First-principles data

tetragonal LiCaBN2 (space group I-4m2, #119) was studied in PET-MAD-S 1.6 (machine-learned potential), where its Voigt–Reuss–Hill shear modulus equals 11.79 GPa, its aggregate Young's modulus Y (VRH) equals 33.30 GPa, its elastic stiffness coefficient c11 equals 75.62 GPa, its elastic stiffness coefficient c12 equals 61.13 GPa, its elastic stiffness coefficient c13 equals 48.34 GPa and its elastic stiffness coefficient c33 equals 105.1 GPa.

Within PET-OMat-S (machine-learned potential), trigonal Ti6Ga2N (space group P-3m1, #164) is found to have a Voigt–Reuss–Hill shear modulus of 69.30 GPa, an aggregate Young's modulus Y (VRH) of 177.0 GPa, an elastic stiffness coefficient c11 of 224.4 GPa, an elastic stiffness coefficient c12 of 92.82 GPa, an elastic stiffness coefficient c13 of 77.67 GPa and an elastic stiffness coefficient c33 of 245.5 GPa.

Within GGA-PBEsol, CuSiBiS (space group R3m) is found to have a Voigt–Reuss–Hill shear modulus of 26.32 GPa, an aggregate Young's modulus Y (VRH) of 68.81 GPa, an elastic stiffness coefficient c11 of 111.7 GPa, an elastic stiffness coefficient c12 of 44.68 GPa, an elastic stiffness coefficient c13 of 27.73 GPa and an elastic stiffness coefficient c33 of 112.0 GPa.

Within r²SCAN, orthorhombic InAlPAs (space group Pmm2, #25) is found to have a Voigt–Reuss–Hill shear modulus of 38.93 GPa, an aggregate Young's modulus Y (VRH) of 99.14 GPa, an isotropic Poisson ratio (VRH) of 0.273, an empirical Vickers hardness estimate of 5.879 GPa and a longitudinal wave speed c_L in a polycrystal of 5.413 km/s.

Within SevenNet-0 (machine-learned potential), hexagonal KLuO2 (space group P6_3/mmc, #194) is found to have a Voigt–Reuss–Hill shear modulus of 49.58 GPa, an aggregate Young's modulus Y (VRH) of 125.7 GPa, an elastic stiffness coefficient c11 of 201.0 GPa, an elastic stiffness coefficient c12 of 65.29 GPa, an elastic stiffness coefficient c13 of 36.17 GPa and an elastic stiffness coefficient c33 of 150.5 GPa.

Within PET-OMat-S (machine-learned potential), tetragonal CaAg3Ge (space group P4mm, #99) is found to have a Voigt–Reuss–Hill shear modulus of 17.43 GPa, an aggregate Young's modulus Y (VRH) of 47.54 GPa, an elastic stiffness coefficient c11 of 66.08 GPa, an elastic stiffness coefficient c12 of 44.99 GPa, an elastic stiffness coefficient c13 of 57.78 GPa and an elastic stiffness coefficient c33 of 93.20 GPa.

tetragonal Zr4Ta4CuAu3 (space group I4mm, #107) was studied in MACE-MPA-0 (machine-learned potential), where its Voigt–Reuss–Hill shear modulus equals 47.79 GPa, its aggregate Young's modulus Y (VRH) equals 129.1 GPa, its elastic stiffness coefficient c11 equals 210.2 GPa, its elastic stiffness coefficient c12 equals 86.87 GPa, its elastic stiffness coefficient c13 equals 122.3 GPa and its elastic stiffness coefficient c33 equals 221.2 GPa.

Cd4BeTe5 (space group Imm2) was studied in PET-MAD-S 1.6 (machine-learned potential), where its Voigt–Reuss–Hill shear modulus equals 15.79 GPa, its aggregate Young's modulus Y (VRH) equals 41.88 GPa, its isotropic Poisson ratio (VRH) equals 0.327, its longitudinal wave speed c_L in a polycrystal equals 3.295 km/s, its isotropic aggregate V_S equals 1.672 km/s and its Debye temperature from elastic constants equals 175.3 K.

rhombohedral PbGe3O8 (space group R-3, #148) was studied in MACE-MPA-0 (machine-learned potential), where its Voigt–Reuss–Hill shear modulus equals 96.03 GPa, its aggregate Young's modulus Y (VRH) equals 245.2 GPa, its ω_max(Γ) of the simulation cell equals 677.4 cm⁻¹, its isotropic Poisson ratio (VRH) equals 0.277, its longitudinal wave speed c_L in a polycrystal equals 6.394 km/s and its isotropic aggregate V_S equals 3.553 km/s.

Within SevenNet-0 (machine-learned potential), rhombohedral Ga4BAs4Sb (space group R3m, #160) is found to have a Voigt–Reuss–Hill shear modulus of 22.55 GPa, an aggregate Young's modulus Y (VRH) of 59.99 GPa, an elastic stiffness coefficient c11 of 88.17 GPa, an elastic stiffness coefficient c12 of 43.20 GPa, an elastic stiffness coefficient c13 of 38.55 GPa and an elastic stiffness coefficient c33 of 115.2 GPa.

rhombohedral Cd2AuZn3 (space group R-3m, #166) was studied in MACE-MPA-0 (machine-learned potential), where its Voigt–Reuss–Hill shear modulus equals 22.70 GPa, its aggregate Young's modulus Y (VRH) equals 61.75 GPa, its elastic stiffness coefficient c11 equals 94.36 GPa, its elastic stiffness coefficient c12 equals 51.91 GPa, its elastic stiffness coefficient c13 equals 64.70 GPa and its elastic stiffness coefficient c33 equals 121.9 GPa.

Ba2LaSbO6 (space group C2/m) was studied in GGA-PBEsol, where its Voigt–Reuss–Hill shear modulus equals 40.48 GPa, its aggregate Young's modulus Y (VRH) equals 109.7 GPa, its isotropic Poisson ratio (VRH) equals 0.355, its longitudinal wave speed c_L in a polycrystal equals 5.231 km/s and its isotropic aggregate V_S equals 2.477 km/s.